Computed values

When the initial uptake of trimethylindium with no inhibitor on clean Mo(110) compared with amorphous SiO2 with an OH density of 4.1 nm⁻² (precursor at 10 Pa) is calculated with transition-state theory on r2SCAN+rVV10 (no better than guessing on published processes) (remark: this method missed its lab check on sticking probabilities; first steps on ideal surfaces, not a film's selectivity; one patch of a glass that a learned potential made; the slab has a lower form; this approach missed its lab check on selectivity; uptake on Mo(110) may be too high), the log10 of the relative uptake rate on Mo(110) versus SiO2 at 150 °C is 0.0, the log10 of the relative uptake rate on Mo(110) versus SiO2 at 250 °C is 0.1 and the log10 of the relative uptake rate on Mo(110) versus SiO2 at 350 °C is 0.4.